compound; space group; system; functional; polycrystalline longitudinal elastic wave velocity vl [km/s]; transverse wave speed cT in a polycrystalline solid [km/s]; Debye characteristic temperature from elastic data [K]; observed
2H-Si; -; -; DFT-PBE; 8.650; 5.184; 623.9; "Si (Fd-3m): longitudinal speed of sound = 9.04 km/s, transverse speed of sound = 5.34 km/s; Si (phase not stated): Debye temperature = 645 K (low temperature limit)"
rock-salt GeSe; -; -; DFT-PBE; 4.590; 2.830; 328.3; -
AlFe2V; Fm-3m, No. 225; -; SevenNet-l3i5 (machine-learned potential); 6.519; 2.834; 420.7; -
BaSe; Fm-3m, No. 225; on the lattice of BaS; MACE-MPA-0+D3(BJ) (machine-learned potential); 4.232; 2.293; 238.1; -
MoWCo4; F-43m; -; PET-OMat-S (machine-learned potential); 5.646; 3.223; 465.9; -
TaAs; P63/mmc, No. 194; -; DFT-r2SCAN; 5.115; 2.917; 372.8; -
OsTiTe; F-43m, No. 216; -; MACE-MPA-0 (machine-learned potential); 4.944; 2.226; 278.4; -
rock-salt InN; Fm-3m; -; DFT-PBE; 5.862; 3.428; 477.4; InN (P63mc): Debye temperature = 660 K (298 K)